DFT results

MgO (space group Fm-3m), primary O recoil, E_PKA = 35.7 eV, one run, T = 0 K, 184 atoms, CN = 6 (Mg), initial velocity along [0.59 -0.85 -1], 46° off the PKA→bonded neighbor vector, impact parameter b = 0.8 Å to Mg 3.5 Å ahead
functional: PBEsol on r2SCAN geometries
remark: not checked against measurements
potential energy over the perfect crystal's (at the trajectory's highest frame): 25.89 eV

ligand-exchange equilibrium [WO2F(OH)(H2O)2] + HF ⇌ [WO2F2(H2O)2] + H2O in water
functional: r2SCAN-D4/SMD//B3LYP-D4 with 12 explicit outer waters
remark: not checked against measurements, and ωB97M-V/SMD's mean absolute error on binding constants is 1.8 log units
log10 of the equilibrium constant at 25 °C: 3.3

hydrolysis of the Si–Cl bond in SiH(SiH3)2–Cl (a cluster model of halogen-etched silicon) in aqueous solution, neat H₂O, 3 added explicit H₂O, direct route other than the lowest-lying one located, no intermediate adduct
functional: PBE0-D3(BJ)/SMD//B3LYP-D4
remark: this method missed its lab check
Gibbs energy barrier at 25 °C (largest rise from the reactants or any minimum reached first): 36.2 kJ/mol

non-crystalline RuO2 skin on Ru(0001) carrying 3.8 OH groups per nm² (native oxide of ruthenium, modelled), reaction O-H* + HfCl4 → O-HfCl3* + HCl at a full inhibitor layer of (dimethylamino)trimethylsilane (bound by SiMe3(NMe2) + H* → SiC3H9* + C2H7N; 2.5 per nm²), 1.57 nm² surface unit cell
functional: rev-vdW-DF2//r2SCAN+rVV10
remark: not checked against measurements; its electronic state is in doubt; one patch of a glass that a learned potential made; other bonds change too; the inhibitors move aside, over an unknown barrier; the top may be a constrained point on the way into the layer
transition-state energy (relative to the separated reactants): 0.54 eV
shift of the transition-state energy by the inhibitor (inhibited less uninhibited surface, each at its best site): 1.20 eV

amorphous InGaZnO4, O atom (bonded to 3 In; 3.41 Å from the defect) at interstitial H (charge -1; as H on metal; nearest metals In at 1.8 Å, In at 1.9 Å, Ga at 3.1 Å, Ga at 3.2 Å and Zn at 3.4 Å)
functional: LAK on r2SCAN geometries
remark: such values missed their lab check; a learned potential made the glass; usually not the lowest form at this charge; includes a lasting rearrangement of the glass
quadrupole coupling C_Q of ¹⁷O: 5.71 MHz

amorphous MoO3, OH coverage 4.1 nm⁻² (native MoOx model), butanethiol adsorbed, 1.46 nm² supercell, gas pressure 10 Pa
functional: transition-state theory on r2SCAN+rVV10
remark: not checked against measurements; one patch of a glass that a learned potential made
log10 of the equilibrium fractional coverage by the intact molecule, ignoring reactions (250 °C): -5.8

gas-phase reaction e + SF3Br → SF2Br + F⁺ + 2e
functional: PBE0-D3(BJ)//ωB97X-D3(BJ)
remark: not checked against measurements
thermochemical threshold energy at 0 K: 21.00 eV

TaC (space group Fm-3m), interstitial F atom (F_i), F pushes one C aside and takes its lattice position, HF/H2 atmosphere at 1 bar of each gas, barring compound formation
functional: RPBE on rescaled r2SCAN geometries
remark: not checked against measurements
log10 of the solubility in F atoms per host atom (100 °C): -80.6
log10 of the solubility in F atoms per host atom (400 °C): -46.2
log10 of the solubility in F atoms per host atom (800 °C): -30.2

amorphous multicomponent oxide with In, Ga and Zn cations in a mole ratio of 4:2:3, O atom (bonded to 1 In, 1 Ga and 1 Zn; 3.03 Å from the defect) at an O vacancy holding one H (charge -1; as H on metal; the missing O was bonded to 3 In and 1 Zn; nearest metals In at 2.2 Å, In at 2.2 Å, Zn at 2.3 Å, In at 2.3 Å and Ga at 3.2 Å)
functional: r²SCAN
remark: such values missed their lab check; a learned potential made the glass; it may ionize in a larger cell; metals trap two of the electrons, and in HSE06 such forms are almost never as stable as charge +1
quadrupole coupling C_Q of ¹⁷O: 4.82 MHz
field-gradient asymmetry η: 0.65

hydroxylated m-ZrO2(-111), bridging OH coverage 4.5 nm⁻², reaction C4H9S* + H2O → BuSH + OH* at a full inhibitor layer of butanethiol (bound by BuSH + OH* → C4H9S* + H2O; 3.0 per nm²), 1.33 nm² supercell, gas pressure 10 Pa
functional: transition-state theory on HSE06-D3(BJ)//r2SCAN+rVV10
remark: r2SCAN+rVV10 missed its lab check on layers' densities and losses
Arrhenius activation energy of the reaction from the adsorbed state (250 °C): 0.66 eV
log10 of the rate constant of the reaction from the adsorbed state in s⁻¹ (250 °C): 6.0
log10 of the reverse rate constant in s⁻¹ (250 °C): 11.2
Arrhenius activation energy of desorption of the gaseous product (250 °C): 1.05 eV
log10 of the rate constant of desorption of the gaseous product in s⁻¹ (250 °C): 7.6
log10 of the reaction probability per collision (250 °C): -6.5

gas-phase dissociation SiBr(NMe2)2⁺ → Si(NMe2)2 + Br⁺
functional: ωB97M-V//ωB97X-D3(BJ)
remark: not checked against measurements
dissociation energy at 0 K: 8.08 eV

amorphous multicomponent oxide with In, Ga and Zn cations in a mole ratio of 1:2:1, O atom (bonded to 1 In, 1 Ga and 1 Zn; to 1 In, 1 Ga and 2 Zn without the defect; 3.55 Å from the defect) at interstitial H (charge +1; as a hydroxyl; nearest metals Ga at 2.4 Å, Ga at 2.4 Å, Zn at 2.4 Å, Ga at 2.7 Å and Zn at 2.8 Å)
functional: LAK on r2SCAN geometries
remark: such values missed their lab check; a learned potential made the glass
quadrupole coupling C_Q of ¹⁷O: 3.98 MHz

wurtzite Al0.67Sc0.33N with Si on 18.8% of the cation sites and compensating vacancies on 6.25% of the cation sites, stress-free, one quasi-random Al20Sc16Si9N48 cell
functional: r²SCAN
remark: the same calculation in r2SCAN+rVV10 missed its lab check
optical permittivity perpendicular to c: 5.05
optical permittivity along c: 5.21

bare Co(0001) slab, surface Co atom (bonded to 9 Co, and to O of the adsorbate; 0.2 Å above the adsorbate-free surface's top heavy atom; one of 6 alike) beside reacted MeSO3H (split into CH3O2S (on Co) and OH (on Co)), surface concentration Γ = 1.19 nm⁻²
functional: r2SCAN+rVV10
remark: other products may be lower
shortest bond length Co-Co: 2.46 Å
longest bond length Co-Co: 2.52 Å
bond length Co-O (to the adsorbate): 2.19 Å

vacuum-separated HfO2 (101) slab containing 5 cation planes and constructed from the nonpolar orthorhombic structure (space group Pbcn), indexed with a = 4.9 Å, b = 5.7 Å, c = 5.2 Å, no adsorbates
functional: one-shot HSE06 on r2SCAN+rVV10 orbitals and geometries
remark: this method missed its lab check; the k-mesh can miss a band edge
ionisation energy (from the bulk band edge, mean of both faces): 7.47 eV

wurtzite AlN co-doped with Mg (25% of cation sites) and Sn (25% of cation sites), stress-free, Al24Mg12Sn12N48 SQS supercell, one configuration, monodomain
functional: DFT-LDA
remark: not checked against measurements
piezoelectric constant e33: 1.68 C/m²
piezoelectric constant e31: -0.67 C/m²
piezoelectric constant e15: -0.43 C/m²
piezoelectric constant e31,f of a clamped film: -1.28 C/m²

F on O's site in amorphous In-Ga-Zn oxide (In:Ga:Zn = 2:2:1), at an O site originally bonded to Ga at 1.88 Å, Ga at 1.93 Å, In at 2.13 Å, Fermi level at the conduction band minimum, against ½F2 and ½O2
functional: HISS
remark: a learned potential made the glass; not checked against measurements; one site in one model
formation energy (charge +1): -0.08 eV
formation energy (charge -1): 0.57 eV

cubic GaP, vacant P site (Va_P), charge state +1
functional: r²SCAN
remark: such values missed their lab check, which had only other elements
initial-state P 2p binding-energy shift from the perfect crystal (mean over 2 atoms 3.9 Å from the defect's centre, the lower in value of 2 sorts there): 0.41 eV
initial-state P 2p binding-energy shift from the perfect crystal (mean over 3 atoms 3.9 Å from the defect's centre, the higher in value of 2 sorts there): 0.45 eV

α-cristobalite SiO2(101) terminated by 4.9 non-geminal single silanol groups per nm², reaction O-SiMe2(NMe2)* + MeOH → O-SiMe2(OMe)* + HNMe2 (co-reactant's ligand exchange; following O-H* + SiMe2(NMe2)2 → O-SiMe2(NMe2)* + HNMe2; the grafted Si is bonded to one O of the surface), surface cell area 1.63 nm²
functional: ωB97M-V//r2SCAN+rVV10
remark: not checked against measurements; includes a rearrangement after desorption; the by-product is still bonded
desorption energy of the gaseous product: -0.60 eV

gas-phase dissociative ionization e⁻ + Hacnac → CH3NHC(CH)CH3 + CH3CO⁺ + 2 e⁻, parent molecule: 4-methylamino-3-penten-2-one
functional: B2GP-PLYP-D3(BJ)//ωB97X-D3(BJ)
remark: this method's mean absolute error is over its lab check's limit
thermochemical threshold energy at 0 K: 11.51 eV

O-site N dopant in amorphous InGaZnO (In/Ga/Zn = 1/4/1), fourfold oxygen site, bonds of 1.96 and 1.98 Å to Zn, 2.02 Å to Ga and 2.17 Å to In before defect formation
functional: DD-PBE0
remark: a learned potential made the glass; not checked against measurements, and a related check on crystals missed; a single hole may be bound too weakly; one site in one model; includes a lasting rearrangement of the glass
effective correlation energy U: -0.75 eV

C (space group Fd-3m), Rh on C's site, charge +1, no free-carrier scattering, 1e20 defects/cm³
functional: HSE06 (partly with r2SCAN force constants) + T-matrix and Boltzmann transport
remark: the same calculation in r2SCAN missed its lab check on dopants that give free carriers; from a small supercell, whose images affect the defect strongly
mean phonon-defect scattering rate from the force-constant change alone (4 THz): 0.14 ns⁻¹
mean phonon-defect scattering rate from the force-constant change alone (6 THz): 0.76 ns⁻¹
mean phonon-defect scattering rate from the force-constant change alone (8 THz): 2.8 ns⁻¹
mean phonon-defect scattering rate from the force-constant change alone (12 THz): 51 ns⁻¹
mean phonon-defect scattering rate from the force-constant change alone (16 THz): 140 ns⁻¹
mean phonon-defect scattering rate from the force-constant change alone (24 THz): 97 ns⁻¹

process C2H5F(g) + e⁻ → CH2FCH2⁺(g, rearranged) + H(g) + 2e⁻, parent molecule: fluoroethane
functional: PBE0-D3(BJ)//ωB97X-D3(BJ)
thermochemical threshold energy at 0 K: 11.92 eV

Si-doped polar orthorhombic (Pca2_1) HfO2 with Si on 6.25% of the cation sites and uncompensated vacancies on 1.56% of the O sites, zero stress, single Hf30Si2O63 SQS, single domain, axis 1 ∥ long axis, axis 3 ∥ P (fluorite reference)
functional: GGA-PBEsol
remark: not checked against measurements
elastic constant C11: 326 GPa
elastic constant C22: 376 GPa
elastic constant C33: 369 GPa
elastic constant C23: 135 GPa
elastic constant C13: 102 GPa
elastic constant C12: 133 GPa

V_O in amorphous In-Zn-O (In:Zn = 2:1 at. ratio), realization no. 8 of the 168-atom cell
functional: r2SCAN + transition-state theory
remark: a learned potential made the glass; not checked against measurements; corrected for the glass's own relaxation
log10 of the defect's diffusivity in cm²/s (charge +2, at 100 °C): -22.9
log10 of the defect's diffusivity in cm²/s (charge +2, at 200 °C): -17.8
log10 of the defect's diffusivity in cm²/s (charge +2, at 300 °C): -14.5
log10 of the defect's diffusivity in cm²/s (charge +2, at 400 °C): -12.2

β-Ga2O3 (space group C2/m), diffusion of interstitial Na, path: the lowest for long-range travel along one line, charge +1
functional: r²SCAN
remark: not checked against measurements
migration barrier at a hydrostatic volume change of -1.5%: 0.416 eV
migration barrier at a hydrostatic volume change of +1.5%: 0.375 eV
migration barrier at -2% biaxial strain in the (001) plane: 0.408 eV
migration barrier at +2% biaxial strain in the (001) plane: 0.372 eV
migration barrier at -1% strain under uniaxial stress along [100]: 0.427 eV
migration barrier at +1% strain under uniaxial stress along [100]: 0.363 eV

metal–ferroelectric–metal stack (P4mm BaTiO3 (001) film, RhAl (001) electrodes with Rh termination, short-circuited), monodomain ferroelectric of 17 cation planes with TiO2 terminations, CsCl-type RhAl epitaxially strained to it, atomically sharp interfaces
functional: PBEsol on r2SCAN+rVV10 geometries
remark: the same calculation in r2SCAN+rVV10 missed its lab check; the electrode is strained by up to 5.7%; carriers spilled into the film in r2SCAN+rVV10, so barriers and fields reflect a pinned band edge, not the interface; includes any change in the interface's bonding
change in the electron barrier on polarization switching (pointing away from the electrode minus toward it): 0.44 eV

gaseous AlCl2(SMe), name: dichloro(methanethiolato)aluminium
functional: PBE0-D3(BJ)//ωB97X-D3(BJ)
remark: not checked against measurements
vertical ionization energy: 9.66 eV
adiabatic ionization energy: 9.23 eV
adiabatic electron affinity: 1.15 eV
anion vertical detachment energy: 2.28 eV

isolated neutral S–Nb atom pair, lowest-energy electronic solution found, vs. two non-interacting atoms
functional: scalar-relativistic PBE0
remark: not checked against measurements
interaction energy (0.5 Å apart): 1225.7 eV
interaction energy (0.6 Å apart): 701.7 eV
interaction energy (0.7 Å apart): 434.7 eV
interaction energy (0.8 Å apart): 278.3 eV
interaction energy (0.9 Å apart): 178.0 eV
interaction energy (1 Å apart): 112.7 eV

amorphous In-Zn oxide (In:Zn = 1:3), O atom (bonded to 1 In and 3 Zn; 2.96 Å from the defect) at an O vacancy holding one H (charge -1; as H on metal; the missing O was bonded to 1 In and 3 Zn; nearest metals Zn at 1.5 Å, Zn at 1.7 Å, Zn at 1.8 Å, Zn at 2.6 Å and Zn at 2.9 Å)
functional: r²SCAN
remark: not checked against measurements; a learned potential made the glass; metals trap two of the electrons, and in HSE06 such forms are almost never as stable as charge +1; without the cell's charged background, about 0.2 eV higher per unit of positive charge; with the core hole its sign may differ
initial-state O 1s binding-energy shift (relative to its element's mean in the defect-free film): 0.03 eV
initial-state O 1s binding-energy shift (relative to the same atom without the defect): 0.06 eV

cubic BAs, Se replacing As (Se_As)
functional: HSE
remark: a less sure level; may be too deep; this method missed its lab check
transition level above valence band (+1/0): 1.80 eV
transition level below conduction band (+1/0): 0.02 eV

Cu_Mo substitutional defect at the (112) symmetric [1-10]-tilt grain boundary in C11b MoSi2, solute at the Mo site with the most free volume, 1 atom per 0.82 nm²
functional: r²SCAN
remark: not checked against measurements
segregation energy from a substitutional site in bulk MoSi2 (negative if bound): -0.29 eV